Simulation summary

When Mg3Hf2 (R-3m, no. 166) is calculated with HSE06, the K0 is 59 GPa.
When CdHg5S2Se4 (P1, no. 1) ((001) biaxial strain, ε = +0.5%) is calculated with Stillinger-Weber (force field), the total energy per atom referenced to zero strain is 0.399 meV/atom and the average in-plane stress (σxx + σyy)/2 (tensile > 0) is 0.465 GPa.
We ran HSE06 on Ca4HgO5 (I4/m, no. 87) (lattice parameters set to Cd4HgO5 values) and found that its calculated bandgap energy is 2.49 eV.
When IrPSe (Pmn21, no. 31) is calculated with r2SCAN, the volumetric mass density is 9.782 g/cm3, the avg. NN distance rNN is 2.346 Å, the cell parameter a is 3.692 Å, the lattice constant b is 4.767 Å, the unit cell dimension c is 5.828 Å and the average distance from the Se site to its 4 nearest neighbors is 2.473 Å. Measurements on IrPSe (pyrite type, P213) find a density of 10.3 g/cm³ (298 K, ordered, X-ray density).
When Ti2Ru (P-3m1, no. 164) is calculated with MS-B86bl, the net magnetic moment μ is 0.42 μB/atom.
When Ba2AuCu (R3m, no. 160) is calculated with r2SCAN, the cell parameter a is 4.616 Å, the unit cell dimension c is 24.92 Å, the volumetric mass density is 5.797 g/cm3, the avg. NN distance rNN is 3.016 Å, the d_min(Au–first shell) is 2.665 Å and the longest Au–neighbour distance in the first coordination sphere is 2.665 Å.
We ran r2SCAN+rVV10 on In3GaTe2Se2 (R3m) (+1.5% shear strain between [1-100] and [11-20]) and found that its total energy per atom referenced to zero strain is 0.500 meV/atom and its shearing stress (τ) is 0.343 GPa.
When HfZr2TiO8 (P-42m, no. 111) ((100) biaxial strain, ε = -1%) is calculated with HSE06, the calculated bandgap energy is 5.13 eV.
When Zn2SCl2 (P-3m1, no. 164) is calculated with LDA, the average volume per atom is 18.1 Å^3/atom.
When MoRu (Pmma, no. 51) is calculated with HSE06, the calculated bandgap energy is 0.00 eV. Experimentally, Mo0.5Ru0.5 (alloy) has a band gap of 0 eV (a metal, no gap).
When AcOH (R-3m, no. 166) is calculated with MS0, the average volume per atom is 17.4 Å^3/atom.
We ran DD-PBE0 on HfTiSi2C4 (P3m1, no. 156) and found that its calculated minimum vertical band gap is 1.559 eV.
When MgZn3STe3 (Amm2) is calculated with PBEsol, the heat of formation is -0.51 eV/atom.
When SrCaMgPAs (Cmc21) (at 0.5 GPa) is calculated with DD-PBE0, the calculated minimum vertical band gap is 2.070 eV.
We ran SOGGA on VRuCo2 (P4/mmm, no. 123) and found that its heat of formation is -0.17 eV/atom.
We ran LDA on BaAgO2 (P4/mmm) and found that its N(E) within ~0.4 eV of EF is 0.214 states/eV per atom.